First-principles data

crystal; case; theory; lowest optical phonon at the zone centre (negative if imaginary) [cm⁻¹]; mean electronic relative permittivity; long-wavelength refractive index (mean over directions)
cubic ZnO2; (110) plane strained biaxially by +1%, remaining dimensions unchanged; DFT (PBEsol); 125.5; 4.253; 2.062